Compound; Space group; System; Method; Remark; Fault energy [mJ/m²]
zinc sulfide (ZnS); F-43m; antiphase boundary on (112), laterally translated relative to the ideal structure, mean value for the two inequivalent boundaries; HSE06 on r2SCAN geometries; "not checked against measurements; the cell has little or no gap; the two boundaries charge each other, so it depends on their spacing"; 2680